First-principles data

Bis(N,N'-diisopropylacetamidinato)manganese adsorbed on a-SiO₂ with a surface OH coverage of 4.1 per nm² (A = 1.45 nm² per cell) was studied in transition-state theory on r2SCAN+rVV10 (remark: not checked against measurements; one patch of a glass that a learned potential made; the slab has a lower form), where its Arrhenius activation energy of molecular desorption (250 °C) equals 1.78 eV, its log10 of the prefactor of molecular desorption in s⁻¹ (250 °C) equals 21.6, its log10 of the rate constant of molecular desorption in s⁻¹ (150 °C) equals 0.4, its log10 of the rate constant of molecular desorption in s⁻¹ (250 °C) equals 4.5, its log10 of the rate constant of molecular desorption in s⁻¹ (350 °C) equals 7.2 and its log10 of the rate constant of molecular desorption in s⁻¹ (450 °C) equals 9.2.

MoCl5 adsorbed on a full inhibitor layer of trimethoxy(propyl)silane (bound by Si(nPr)(OMe)3 + H* → SiC5H13O2* + CH4O; 2.5 per nm²) on a-HfO₂ with a surface OH coverage of 6.7 per nm² (A = 1.19 nm² per cell) was studied in transition-state theory on r2SCAN+rVV10 (remark: not checked against measurements; one patch of a glass that a learned potential made; with estimated vibrations), where its Arrhenius activation energy of molecular desorption (400 °C) equals 0.51 eV, its log10 of the prefactor of molecular desorption in s⁻¹ (400 °C) equals 16.5, its log10 of the rate constant of molecular desorption in s⁻¹ (250 °C) equals 11.6 and its log10 of the rate constant of molecular desorption in s⁻¹ (400 °C) equals 12.8.

Bis(ethylcyclopentadienyl)ruthenium adsorbed on a full inhibitor layer of (tert-butyl)(dimethylamino)dimethylsilane (bound by SiMe2(tBu)(NMe2) → SiC8H20N* + ½ H2; 1.9 per nm²), less one molecule per cell, on Ru(0001) (clean surface) (A = 1.57 nm² per cell) was studied in transition-state theory on r2SCAN+rVV10 (remark: not checked against measurements; the inhibitors move aside, over an unknown barrier; with estimated vibrations), where its Arrhenius activation energy of molecular desorption (250 °C) equals 2.03 eV, its log10 of the prefactor of molecular desorption in s⁻¹ (250 °C) equals 18.5, its log10 of the rate constant of molecular desorption in s⁻¹ (150 °C) equals -5.7, its log10 of the rate constant of molecular desorption in s⁻¹ (250 °C) equals -1.0 and its log10 of the rate constant of molecular desorption in s⁻¹ (350 °C) equals 2.1.

Within transition-state theory on r2SCAN+rVV10, MoCl5 adsorbed on TiN(111), with a full layer of F in the places of the next N (0.93 nm² cell) (remark: not checked against measurements) is found to have a Arrhenius activation energy of molecular desorption (250 °C) of 0.74 eV, a log10 of the prefactor of molecular desorption in s⁻¹ (250 °C) of 17.0, a log10 of the rate constant of molecular desorption in s⁻¹ (150 °C) of 8.1, a log10 of the rate constant of molecular desorption in s⁻¹ (250 °C) of 9.8, a log10 of the rate constant of molecular desorption in s⁻¹ (350 °C) of 10.9 and a log10 of the rate constant of molecular desorption in s⁻¹ (450 °C) of 11.7.

Within transition-state theory on r2SCAN+rVV10, tris(tert-butoxy)(hydroxy)silane adsorbed on a full inhibitor layer of aniline (bound by aniline → C6H6N* + ½ H2; 2.7 per nm²) on W(110) (clean surface) (A = 1.48 nm² per cell) (remark: not checked against measurements; with estimated vibrations) is found to have a Arrhenius activation energy of molecular desorption (250 °C) of 1.02 eV, a log10 of the prefactor of molecular desorption in s⁻¹ (250 °C) of 19.7, a log10 of the rate constant of molecular desorption in s⁻¹ (150 °C) of 7.5, a log10 of the rate constant of molecular desorption in s⁻¹ (250 °C) of 9.9 and a log10 of the rate constant of molecular desorption in s⁻¹ (350 °C) of 11.4.